Computed values

compound	space group	case	measured	theory	remark	result
orthorhombic ordered Mg0.5Zn0.5S	Pna2_1, no. 33	-	-	G0W0 with spin-orbit coupling	-	calculated VBM–CBM gap 4.62 eV
tetragonal AgCu2AsS4(111)	I-42m, no. 121	-	-	r2SCAN meta-GGA	may be polar	E_surf 0.39 J/m²
Mg3Ta2O8	I41/a	-	-	HSE06 hybrid DFT	-	calculated smallest direct band-gap energy E_g,dir 5.96 eV
CuIn2PS2	I-4m2	-	-	r2SCAN meta-GGA	-	largest principal value of the r2SCAN BTE lattice thermal conductivity tensor at 300 K 8.70 W/m·K
trigonal trimagnesium diantimonide	-	-	density 4 g/cm³ (hexagonal)	r2SCAN+rVV10	-	crystal density 4.05 g/cm³; formation energy with respect to competing phases 7 meV atom⁻¹; cohesive energy E_c 2.69 eV/atom
tetragonal Sr5Mn5O13	P4/m, no. 83	-	-	r2SCAN with the gap of HSE06, with independent particles	-	imaginary refractive index k of the film at 193 nm 1.08; film refractive index at 193 nm 1.92
tetragonal Sc4GeTe4	P4_1, no. 76	temperature: 300	-	r2SCAN+rVV10	without scattering by electrons; metallic, and in good metals electrons carry most of the heat; the lattice part leaves out scattering by electrons, so may be too high	largest principal value of the r2SCAN BTE lattice thermal conductivity tensor at 300 K 4.45 W/m·K; average lattice thermal conductivity κ_L at 300 K without isotope scattering (Boltzmann transport equation, r2SCAN) 4.24 W/m·K; BTE-calculated LTC along the a axis at 300 K using r2SCAN 4.05 W/m·K; κ_L along b at 300 K (r2SCAN, phonon BTE) 4.05 W/m·K; lattice thermal conductivity κ_L in the c direction at 300 K from the phonon BTE with the r2SCAN functional 4.45 W/m·K
hexagonal LiAcBi(11-22)	P-6m2, no. 187	-	-	GGA-PBEsol	-	E_surf 0.79 J/m²
rhombohedral Hf8C5	R-3m, no. 166	-	-	r2SCAN meta-GGA	-	net magnetization 0.00 μ_B/atom
pyrite-type PtBi2	Pa-3	-	-	Meep, on r2SCAN	-	wire-grid polarizer extinction ratio at 193 nm 11.4 dB; 193 nm transmittance as a wire-grid polarizer 27 %
orthorhombic La2Zn5Pb	Cmcm, no. 63	-	-	r2SCAN meta-GGA	-	net magnetization 0.00 μ_B/atom
trigonal Zr2TaC2	P-3m1, no. 164	-	-	anisotropic Eliashberg theory in PBEsol	-	anisotropic Eliashberg T_c 0.2 K
Ga2Te3	Cc	-	Ga2Te3 (sphalerite, F-43m): density 5.75 g/cm³	HSEsol	-	calculated smallest direct band-gap energy E_g,dir 1.48 eV; crystal density 5.66 g/cm³; formation energy with respect to competing phases -2 meV atom⁻¹
rhombohedral Ca2P2Se6	R-3, no. 148	-	-	r2SCAN+rVV10	-	crystal density 3.82 g/cm³; formation energy with respect to competing phases 47 meV atom⁻¹; cohesive energy E_c 3.79 eV/atom
monoclinic MgAl6O10	Cm, no. 8	-	-	DD-r2SCANH	-	calculated VBM–CBM gap 7.60 eV
Nb6MoRu	R-3m	spin-orbit: if heavy	-	phonons alone in r2SCAN, at 300 K	-	phonon contribution to the electrical resistivity at 300 K 10.53 μΩ-cm; electron MFP at 300 K (r²SCAN, incl. SOC correction if any) 7.3 nm